DFT results

With r²SCAN, we obtain for monoclinic Cu1 Ga1 Hg2 Se4 in No. 8 a density ρ of 6.917 g/cm3, an average distance from each atom to its closest neighbor of 2.473 Å, an a of 15.47 Å, a cell length b of 4.131 Å, a unit-cell parameter c of 7.140 Å and a ∠(a, c) of the conventional cell of 116.5 °.
With PBEsol, we obtain for monoclinic B3 Nb2 V2 in No. 12 a minimum optical phonon frequency ω$_{min}$ at the Γ point (imaginary modes negative) of 172.1 1/cm.